Calculated properties

Q: What does GGA-PBEsol give for B2 W0.5Mo0.5?
A: The a-axis lattice constant is 3.144 Å, the D_calc is 14.95 g/cm³, the average nearest-neighbor distance is 2.723 Å, the d_min(Mo–first shell) is 2.723 Å and the longest Mo bond length in the first coordination shell is 2.723 Å.

Task: estimate the DFT-LDA result for the strontium aluminum niobium oxide SrAl2NbO6 (P4/mmm).
Answer: density of states N(E) averaged over approximately E_F ± 0.2 eV 0.212 states/eV per atom

Task: estimate the DFT-LDA result for the titanium tin sulfide TiSnS4 (Pc) ((001) in-plane biaxial strain of +2.4%, no out-of-plane cell relaxation).
Answer: E(ε) − E(0) 9.617 meV per atom and mean in-plane stress σ_∥ (positive = tensile) 3.048 GPa

Task: estimate the revPBE result for titanium(III) nitride (TiN) (using the ZrN cell parameters).
Answer: density of states N(E) averaged over approximately E_F ± 0.2 eV 0.624 states/eV per atom and average v_F 5.192 10⁵ m/s

Q: What does GGA-PBEsol give for In6GaBN8 (P-42m) (remark: doubtful)?
A: The density of states N(E) averaged over approximately E_F ± 0.4 eV is 0.017 states/eV per atom.

Task: estimate the MACE-MPA-0 (machine-learned potential) result for ordered W0.5Mo0.5N (Cc) (-3% (001) biaxial strain) (remark: doubtful).
Answer: E(ε) − E(0) 59.30 meV per atom and mean in-plane stress σ_∥ (positive = tensile) -34.32 GPa

Task: estimate the DFT-LDA result for cubic SrTiO3 (Pm-3m) (+1.6% uniaxial strain along [110]).
Answer: computed smallest direct gap 2.085 eV
Experiment gives unstrained SrTiO3 (cubic perovskite, Pm-3m) a smallest direct gap of 3.75 eV.

Task: estimate the GGA-PBE result for the niobium vanadium oxide NbVO5 (Cm).
Answer: directionally averaged hole effective mass (harmonic mean) 2.372 m₀

Q: What does GGA-PBEsol give for Na3Co3GeO8 (P2/m)?
A: The average volume per atom is 10.0 Å^3/atom.

Q: What does GGA-PBEsol give for ordered Hf0.25Ti0.75O2 (P2/m) (-1.5% (001) biaxial strain)?
A: The directionally averaged hole effective mass (harmonic mean) is 2.995 m₀, the E(ε) − E(0) is 4.929 meV per atom and the mean in-plane stress σ_∥ (positive = tensile) is -4.636 GPa.

Q: What does GGA-PBE give for CoCuSnBi (P3m1)?
A: The density of states N(E) averaged over approximately E_F ± 0.2 eV is 0.681 states/eV per atom, the average v_F is 4.577 10⁵ m/s, the unscreened plasma energy averaged over polarisation directions is 4.623 eV, the ħω_p,ab is 5.156 eV, the bare c-axis plasma frequency ω_p,c is 3.307 eV and the bulk resistivity × MFP, directional mean is 11.54 10⁻¹⁶ Ω m².

Q: What does GGA-PBE give for ordered Cd0.25Zn0.75O (Cm)?
A: The electron effective mass is 0.08 m₀.

Task: estimate the SevenNet-l3i5 (machine-learned potential) result for cadmium metastannate (CdSnO3) (C2/m).
Answer: average volume per atom 14.5 Å^3/atom

Task: estimate the PET-OMAD-S (machine-learned potential) result for ordered Si0.25Ge1.75Mo (Pm) (+0.5% (001) biaxial strain).
Answer: E(ε) − E(0) 0.821 meV per atom and mean in-plane stress σ_∥ (positive = tensile) 1.711 GPa

Task: estimate the PW91 result for ScZnAlO4 (R3m) (-2% biaxial strain in the (0001) plane).
Answer: computed smallest direct gap 3.314 eV

Task: estimate the GGA-PBEsol result for red copper oxide (Cu2O) (R-3m) (uniaxial strain ε = -1.2% along [1-100]).
Answer: lowest Γ-point phonon frequency excluding acoustic modes (imaginary reported as negative) 73.02 cm^-1

Task: estimate the SevenNet-l3i5 (machine-learned potential) result for the rubidium lanthanum tin sulfide RbLaSn2S6 (P4/mmm) (remark: without LO-TO splitting).
Answer: highest optical phonon frequency at Γ 286 cm^-1

Task: estimate the GGA-PBE result for intermetallic NdLaCo10 (Pmmm) (-0.5% (100) biaxial strain).
Answer: computed energy band gap 0.00 eV

Q: What does GW (G0W0@PBE) give for the titanium osmium telluride TiOsTe (F-43m)?
A: The computed smallest direct gap is 0.669 eV.

Task: estimate the GGA-PBEsol result for RhPt2Ni (P3m1).
Answer: magnetic moment per atom 0.47 μ_B/atom

Task: estimate the DFT-LDA result for gamma-trigermanium tetranitride (Fd-3m) (+2% (111) biaxial strain).
Answer: average volume per atom 10.1 Å^3/atom

Q: What does PBE0 give for the lutetium nickel phosphide LuNiP (F-43m)?
A: The computed energy band gap is 1.59 eV.

Q: What does vdW-DF-C09 give for zirconium(IV) telluride (ZrTe2) (P-3m1)?
A: The product of resistivity and electron mean free path in the ab plane is 25.50 10⁻¹⁶ Ω m² and the out-of-plane (c-axis) ρλ product is 56.71 10⁻¹⁶ Ω m².

Task: estimate the rigid-ion Morse (force field) result for cubic BaTiO3 (Pm-3m).
Answer: VRH shear modulus G 87.76 GPa, E_VRH 223.2 GPa, C11 227.5 GPa, C12 130.5 GPa and C44 130.5 GPa
Measurements on it find a Young's modulus of 120 GPa (cubic, ceramic, above Tc), a C11 of 214 GPa (cubic), a C12 of 140 GPa (cubic) and a C44 of 108 GPa (cubic, single crystal, paraelectric phase). Measurements on BaTiO3 (tetragonal, P4mm) find a shear modulus of 67 GPa (polycrystal, 293 K).